compound; system; functional; remark; C 1s ΔBE (ref.: C bound to 3 H and 1 N in gaseous Hf[N(CH3)2]4) [eV]
OH-terminated α-cristobalite SiO2(101) bearing 4.9 single Si–OH groups per square nanometer; "C atom (in C6H20HfN3O3Zr; bonded to 3 H and N; one of 6 alike) of the adsorbed product of the step Zr-O-H* + Hf(NMe2)4 → Zr-O-Hf(NMe2)3* + HNMe2 (earlier: ZrCl4 binds at O-H and loses Cl as HCl, then H2O replaces the grafted group's Cl with OH, releasing HCl (three times)), coverage 0.61 × 10¹⁴ cm⁻²"; HSE06 ΔSCF on r2SCAN+rVV10 geometries; "not checked against measurements; the product may have lower forms"; -0.24